Calculated properties

Q: What does hybrid DFT (HSE06) give for Hf on In's site next to a vacancy of In in InGaZnO4 in P2/m (Ga and Zn ordered in rows, charge -1, spin 1/2, on the In site with 6 O at a mean 2.19 Å and the In site with 6 O at a mean 2.19 Å, about C1 symmetry, nucleus: In with 6 O at 2.14 to 2.22 Å, 5.07 Å from the atom with the most spin) (remark: the isotropic part lacks core polarization)?
A: The smallest-magnitude principal component of the indium-115 hyperfine interaction is -4.79 MHz, the ¹¹⁵In A-tensor principal component (middle in magnitude) is -5.45 MHz and the A(¹¹⁵In) principal value (largest in magnitude) is -5.62 MHz.

Task: estimate the DFT (r2SCAN) result for the Zn(Si)–B(Si) pair in diamond cubic Si in Fd-3m, cubic (trigonal C_3v center, charge q = -1).
Answer: ⟨d(B–Si)⟩ (defect B, 3 neighbors, 64-site cell, 1 k-point) 2.039 Å and net spin magnetic moment 0 μB